DFT results

At the r2SCAN level, the (001) surface of Sc2Cr4Al3C3 [C2/c] (ending in 3 Al over Sc) shows a work function of 4.68 eV.